First-principles data

α-cristobalite SiO₂(101) with 4.9 Q3 silanols (single Si-OH) per nm², reaction O-H* + Mn(iPr-amd)2 → O-Mn(iPr-amd)* + HiPr-amd (first ligand exchange; iPr-amd = N,N'-diisopropylacetamidinato), surface cell area 1.63 nm² by rev-vdW-DF2//r2SCAN+rVV10 (remark: not checked against measurements) → ΔE_ads before reaction (negative if bound) -1.08 eV
monoclinic hafnia (P2₁/c), C_O-Sn_Hf, charge +1, spin 1/2, on the O site with 3 Hf at a mean 2.08 Å, about C1 symmetry, nucleus: Hf with 6 O at 2.04 to 2.17 Å and 1 C at 2.33 Å, 2.33 Å from the atom with the most spin by HSE06 (remark: this charge is never the stable one) → Voronoi spin population of the atom 0.083 electrons, atomic p spin population ρp (PAW sphere) 0.005 electrons, Nd↑ − Nd↓ in the atom's PAW sphere 0.066 electrons